{"compound": "amorphous Ga-Zn-O with Ga:Zn = 2:1", "system": "O atom (bonded to 2 Ga and 1 Zn; 3.65 Å from the defect) at an O vacancy holding one H (charge +1; as H on metal; the missing O was bonded to 2 Ga and 1 Zn; nearest metals Ga at 1.9 Å, Zn at 2.0 Å, Ga at 2.5 Å, Ga at 2.5 Å and Zn at 3.5 Å)", "method": "DFT (r2SCAN)", "remark": "such values missed their lab check; a learned potential made the glass; includes a lasting rearrangement of the glass", "¹⁷O quadrupolar coupling constant C_Q [MHz]": 5.39, "η_Q": 0.45}
{"compound": "amorphous phase of In-Ga-Zn-O with 2:1:3 cation stoichiometry", "system": "O atom (bonded to 2 In and 1 Zn at 1.94 to 2.17 Å), sample 4, generated by quenching, no defect introduced", "method": "HSE06 on r2SCAN geometries", "remark": "such values missed their lab check; a learned potential made the glass", "¹⁷O quadrupolar coupling constant C_Q [MHz]": 3.43}
{"compound": "amorphous In-Ga-Zn oxide (In:Ga:Zn = 2:3:1)", "system": "O atom (bonded to 1 In and 3 Ga; 2.90 Å from the defect) at an O vacancy with one H 2.9 Å away (charge -1; as H on metal; the missing O was bonded to 1 In and 2 Ga; the metals nearest to the vacant site are Ga at 1.4 Å, Ga at 1.6 Å, In at 2.2 Å, Ga at 2.8 Å and Ga at 3.5 Å)", "method": "LAK on r2SCAN geometries", "remark": "such values missed their lab check; a learned potential made the glass; metals trap two of the electrons, and in HSE06 such forms are almost never as stable as charge +1", "¹⁷O quadrupolar coupling constant C_Q [MHz]": 3.24}
{"compound": "amorphous In-Zn oxide (In:Zn = 1:1)", "system": "O atom (bonded to 2 In and 2 Zn at 1.97 to 2.20 Å), defect-free, quenched sample 7", "method": "HSE06 on r2SCAN geometries", "remark": "such values missed their lab check; a learned potential made the glass", "¹⁷O quadrupolar coupling constant C_Q [MHz]": -2.23}
{"compound": "amorphous In-Ga-O with In:Ga = 1:2", "system": "O atom (bonded to 1 In and 2 Ga; 2.48 Å from the defect) at an O vacancy holding one H (charge +1; as H on metal; the missing O was bonded to 1 In and 3 Ga; nearest metals Ga at 1.9 Å, Ga at 1.9 Å, Ga at 2.2 Å, In at 2.3 Å and Ga at 3.4 Å)", "method": "HSE06 on r2SCAN geometries", "remark": "such values missed their lab check; a learned potential made the glass", "¹⁷O quadrupolar coupling constant C_Q [MHz]": 5.62}
{"compound": "amorphous phase of In-Ga-Zn-O with 1:1:2 cation stoichiometry", "system": "O atom (bonded to 2 In and 1 Ga; 3.97 Å from the defect) at interstitial H (charge +1; as a hydroxyl; nearest metals Zn at 2.3 Å, Zn at 2.4 Å, Ga at 2.8 Å, Zn at 3.1 Å and Ga at 3.2 Å)", "method": "LAK on r2SCAN geometries", "remark": "such values missed their lab check; a learned potential made the glass", "¹⁷O quadrupolar coupling constant C_Q [MHz]": 4.69}
{"compound": "amorphous In-Ga-O with In:Ga = 2:1", "system": "O atom (bonded to 3 In and 1 Ga at 2.00 to 2.17 Å), sample 5, generated by quenching, no defect introduced", "method": "HSE06 on r2SCAN geometries", "remark": "such values missed their lab check; a learned potential made the glass; the sign means little, as η is near 1", "¹⁷O quadrupolar coupling constant C_Q [MHz]": 2.19}
{"compound": "amorphous phase of In-Ga-Zn-O with 5:1:3 cation stoichiometry", "system": "O atom (neighbours Ga at 1.88 Å (which has 4 O), Zn at 1.89 Å (3 O), Zn at 1.93 Å (4 O); 2.51 Å from the defect) at an O vacancy holding one H (charge -1; as H on metal; the missing O was bonded to 2 In and 2 Zn; nearest metals In at 1.7 Å, In at 2.0 Å, Zn at 2.3 Å, Zn at 2.9 Å and Ga at 3.6 Å)", "method": "LAK on r2SCAN geometries", "remark": "such values missed their lab check; a learned potential made the glass; it may ionize in a larger cell; metals trap two of the electrons, and in HSE06 such forms are almost never as stable as charge +1", "¹⁷O quadrupolar coupling constant C_Q [MHz]": 4.68, "η_Q": 0.69}
{"compound": "amorphous Ga-Zn oxide (Ga:Zn = 1:1)", "system": "O atom (bonded to 2 Ga and 2 Zn; 3.14 Å from the defect) at an O vacancy with one H 2.5 Å away (charge -1; as H on metal; the missing O was bonded to 1 Ga and 2 Zn; the metals nearest to the vacant site are Ga at 1.6 Å, Zn at 1.7 Å, Zn at 2.2 Å, Ga at 2.9 Å and Ga at 3.3 Å)", "method": "DFT (r2SCAN)", "remark": "such values missed their lab check; a learned potential made the glass; metals trap two of the electrons; the sign means little, as η is near 1", "¹⁷O quadrupolar coupling constant C_Q [MHz]": 2.97, "η_Q": 0.95}
{"compound": "amorphous phase of In-Ga-Zn-O with 3:2:1 cation stoichiometry", "system": "O atom (bonded to 3 In and 1 Zn; 3.99 Å from the defect) at an O vacancy (charge 0; the missing O was bonded to 4 In; nearest metals In at 1.7 Å, In at 2.1 Å, In at 2.1 Å, In at 2.3 Å and Ga at 3.3 Å)", "method": "DFT (r2SCAN)", "remark": "such values missed their lab check; a learned potential made the glass", "¹⁷O quadrupolar coupling constant C_Q [MHz]": 2.74, "η_Q": 0.51}
{"compound": "In₂O₃ with an amorphous structure", "system": "O atom (bonded to 3 In at 2.10 to 2.23 Å), sample 7, generated by quenching, no defect introduced", "method": "HSE06 on r2SCAN geometries", "remark": "such values missed their lab check; a learned potential made the glass", "¹⁷O quadrupolar coupling constant C_Q [MHz]": 5.49}
{"compound": "amorphous In-Zn-O with In:Zn = 2:1", "system": "O atom (bonded to 3 In; 3.31 Å from the defect) at interstitial H (charge +1; as a hydroxyl; nearest metals In at 2.6 Å, In at 2.7 Å, In at 2.7 Å, Zn at 2.8 Å and In at 2.9 Å)", "method": "LAK on r2SCAN geometries", "remark": "such values missed their lab check; a learned potential made the glass; includes a lasting rearrangement of the glass", "¹⁷O quadrupolar coupling constant C_Q [MHz]": 5.64}
{"compound": "amorphous In-Ga oxide (In:Ga = 1:1)", "system": "O atom (bonded to 1 In and 2 Ga at 1.81 to 2.14 Å), defect-free, quenched sample 6", "method": "HSE06 on r2SCAN geometries", "remark": "such values missed their lab check; a learned potential made the glass; the sign means little, as η is near 1", "¹⁷O quadrupolar coupling constant C_Q [MHz]": 4.84}
{"compound": "amorphous Ga-Zn-O with Ga:Zn = 1:2", "system": "O atom (bonded to 1 Ga and 2 Zn; 2.42 Å from the defect) at interstitial H (charge +1; as a hydroxyl; nearest metals Zn at 2.4 Å, Zn at 2.5 Å, Zn at 2.6 Å, Zn at 3.2 Å and Zn at 3.2 Å)", "method": "DFT (r2SCAN)", "remark": "such values missed their lab check; a learned potential made the glass", "¹⁷O quadrupolar coupling constant C_Q [MHz]": -5.48, "η_Q": 0.85}
{"compound": "amorphous phase of In-Ga-Zn-O with 2:1:1 cation stoichiometry", "system": "O atom (bonded to 1 In, 2 Ga and 1 Zn at 1.85 to 2.29 Å), sample 8, generated by quenching, no defect introduced", "method": "HSE06 on r2SCAN geometries", "remark": "such values missed their lab check; a learned potential made the glass", "¹⁷O quadrupolar coupling constant C_Q [MHz]": -3.18}
{"compound": "amorphous In-Zn-O with In:Zn = 5:1", "system": "O atom (bonded to 3 In; 2.98 Å from the defect) at interstitial H (charge -1; as H on metal; nearest metals In at 1.9 Å, In at 2.0 Å, In at 2.9 Å, Zn at 3.1 Å and Zn at 3.4 Å)", "method": "HSE06 on r2SCAN geometries", "remark": "such values missed their lab check; a learned potential made the glass; usually not the lowest form at this charge", "¹⁷O quadrupolar coupling constant C_Q [MHz]": 5.62}
{"compound": "amorphous Ga-Zn oxide (Ga:Zn = 5:1)", "system": "O atom (bonded to 3 Ga and 1 Zn at 1.81 to 2.31 Å), defect-free, quenched sample 4", "method": "DFT (r2SCAN)", "remark": "such values missed their lab check; a learned potential made the glass", "¹⁷O quadrupolar coupling constant C_Q [MHz]": -3.58, "η_Q": 0.50}
{"compound": "amorphous In-Ga oxide (In:Ga = 1:5)", "system": "O atom (bonded to 1 In and 2 Ga; 3.59 Å from the defect) at interstitial H (charge +1; as a hydroxyl; nearest metals Ga at 2.4 Å, Ga at 2.5 Å, Ga at 2.6 Å, Ga at 3.0 Å and Ga at 3.4 Å)", "method": "LAK on r2SCAN geometries", "remark": "such values missed their lab check; a learned potential made the glass", "¹⁷O quadrupolar coupling constant C_Q [MHz]": 5.57}
{"compound": "amorphous phase of In-Ga-Zn-O with 3:1:1 cation stoichiometry", "system": "O atom (neighbours Zn at 2.12 Å (which has 4 O), In at 2.12 Å (4 O), In at 2.14 Å (4 O), In at 2.18 Å (6 O); 1.92 Å from the defect) at an O vacancy holding one H (charge +1; as H on metal; the missing O was bonded to 3 In and 1 Zn; nearest metals In at 2.1 Å, In at 2.2 Å, Zn at 2.2 Å, In at 2.4 Å and Ga at 2.9 Å)", "method": "LAK on r2SCAN geometries", "remark": "such values missed their lab check; a learned potential made the glass", "¹⁷O quadrupolar coupling constant C_Q [MHz]": 1.80, "η_Q": 0.69}
{"compound": "amorphous In-Ga-Zn oxide (In:Ga:Zn = 2:1:2)", "system": "O atom (bonded to 2 In, 1 Ga and 1 Zn; 2.76 Å from the defect) at an O vacancy holding two H (charge +2; as one H on metal and a hydroxyl; the missing O was bonded to 1 In, 1 Ga and 1 Zn; nearest metals Ga at 1.7 Å, In at 2.3 Å, Zn at 2.4 Å, In at 3.3 Å and Zn at 3.4 Å)", "method": "HSE06 on r2SCAN geometries", "remark": "such values missed their lab check; a learned potential made the glass", "¹⁷O quadrupolar coupling constant C_Q [MHz]": 4.57}
{"compound": "amorphous Ga2O3", "system": "O atom (bonded to 3 Ga at 1.80 to 1.95 Å), defect-free, quenched sample 7", "method": "HSE06 on r2SCAN geometries", "remark": "such values missed their lab check; a learned potential made the glass; the sign means little, as η is near 1", "¹⁷O quadrupolar coupling constant C_Q [MHz]": 4.95}
{"compound": "amorphous phase of In-Ga-Zn-O with 10:1:1 cation stoichiometry", "system": "O atom (bonded to 4 In; 2.97 Å from the defect) at an O vacancy (charge 0; the missing O was bonded to 3 In; nearest metals In at 2.1 Å, In at 2.2 Å, In at 2.8 Å, In at 3.6 Å and In at 3.6 Å)", "method": "LAK on r2SCAN geometries", "remark": "such values missed their lab check; a learned potential made the glass; it may ionize in a larger cell; includes a lasting rearrangement of the glass", "¹⁷O quadrupolar coupling constant C_Q [MHz]": -2.15}
{"compound": "amorphous In-Zn-O with In:Zn = 1:3", "system": "O atom (bonded to 2 In and 2 Zn; 3.24 Å from the defect) at an O vacancy holding two H (charge +2; as one H on metal and a hydroxyl; the missing O was bonded to 3 In and 1 Zn; nearest metals Zn at 1.7 Å, In at 2.0 Å, In at 2.6 Å, In at 3.0 Å and In at 3.6 Å)", "method": "DFT (r2SCAN)", "remark": "such values missed their lab check; a learned potential made the glass; the sign means little, as η is near 1", "¹⁷O quadrupolar coupling constant C_Q [MHz]": -2.02, "η_Q": 0.93}
{"compound": "amorphous phase of In-Ga-Zn-O with 4:1:1 cation stoichiometry", "system": "O atom (bonded to 1 In and 2 Ga; 3.21 Å from the defect) at an O vacancy (charge 0; the missing O was bonded to 2 In and 1 Ga; nearest metals In at 1.3 Å, In at 1.9 Å, Ga at 2.6 Å, Zn at 3.1 Å and In at 3.9 Å)", "method": "HSE06 on r2SCAN geometries", "remark": "such values missed their lab check; a learned potential made the glass; the sign means little, as η is near 1", "¹⁷O quadrupolar coupling constant C_Q [MHz]": -5.01}
{"compound": "amorphous In-Ga-Zn oxide (In:Ga:Zn = 1:4:1)", "system": "O atom (bonded to 4 Ga; 3.48 Å from the defect) at interstitial H (charge +1; as a hydroxyl; nearest metals Ga at 2.5 Å, Ga at 2.5 Å, Ga at 2.8 Å, Ga at 2.8 Å and In at 3.0 Å)", "method": "LAK on r2SCAN geometries", "remark": "such values missed their lab check; a learned potential made the glass; the sign means little, as η is near 1", "¹⁷O quadrupolar coupling constant C_Q [MHz]": -3.18}
{"compound": "amorphous In-Zn-O with In:Zn = 1:5", "system": "O atom (bonded to 4 Zn; 2.97 Å from the defect) (the higher in coupling of 2 such) at an O vacancy holding one H (charge +1; as H on metal; the missing O was bonded to 4 Zn; nearest metals Zn at 1.9 Å, Zn at 2.0 Å, Zn at 2.0 Å, Zn at 2.6 Å and In at 3.0 Å)", "method": "LAK on r2SCAN geometries", "remark": "such values missed their lab check; a learned potential made the glass", "¹⁷O quadrupolar coupling constant C_Q [MHz]": 1.25}
{"compound": "amorphous In-Zn oxide (In:Zn = 1:2)", "system": "O atom (bonded to 2 In and 2 Zn; 3.19 Å from the defect) at interstitial H (charge -1; as a hydroxyl; nearest metals Zn at 2.5 Å, In at 2.8 Å, Zn at 2.9 Å, Zn at 3.1 Å and In at 3.1 Å)", "method": "DFT (r2SCAN)", "remark": "such values missed their lab check; a learned potential made the glass; it may ionize in a larger cell; metals trap two of the electrons, and in HSE06 such forms are almost never as stable as charge +1", "¹⁷O quadrupolar coupling constant C_Q [MHz]": 2.18, "η_Q": 0.76}
{"compound": "amorphous phase of In-Ga-Zn-O with 1:2:1 cation stoichiometry", "system": "O atom (bonded to 2 Ga and 1 Zn; 3.20 Å from the defect) at an O vacancy holding one H (charge +1; as H on metal; the missing O was bonded to 1 In, 1 Ga and 1 Zn; nearest metals Zn at 2.0 Å, Ga at 2.0 Å, In at 2.9 Å, Ga at 3.1 Å and Ga at 3.2 Å)", "method": "HSE06 on r2SCAN geometries", "remark": "such values missed their lab check; a learned potential made the glass", "¹⁷O quadrupolar coupling constant C_Q [MHz]": 5.35}
{"compound": "amorphous phase of In-Ga-Zn-O with 1:3:2 cation stoichiometry", "system": "O atom (bonded to 1 Ga and 3 Zn; 3.22 Å from the defect) at interstitial H (charge -1; as a hydroxyl; nearest metals Ga at 2.5 Å, Zn at 2.5 Å, Zn at 2.6 Å, Ga at 2.7 Å and In at 2.9 Å)", "method": "HSE06 on r2SCAN geometries", "remark": "such values missed their lab check; a learned potential made the glass; metals trap two of the electrons, and in HSE06 such forms are almost never as stable as charge +1; includes a lasting rearrangement of the glass", "¹⁷O quadrupolar coupling constant C_Q [MHz]": -2.83}
{"compound": "amorphous phase of In-Ga-Zn-O with 1:3:6 cation stoichiometry", "system": "O atom (bonded to 1 Ga and 3 Zn at 1.83 to 2.06 Å), sample 7, generated by quenching, no defect introduced", "method": "HSE06 on r2SCAN geometries", "remark": "such values missed their lab check; a learned potential made the glass", "¹⁷O quadrupolar coupling constant C_Q [MHz]": 2.94}
{"compound": "amorphous phase of In-Ga-Zn-O with 1:1:4 cation stoichiometry", "system": "O atom (bonded to 1 In, 1 Ga and 1 Zn at 1.84 to 2.11 Å), sample 6, generated by quenching, no defect introduced", "method": "DFT (r2SCAN)", "remark": "such values missed their lab check; a learned potential made the glass", "¹⁷O quadrupolar coupling constant C_Q [MHz]": 4.02, "η_Q": 0.31}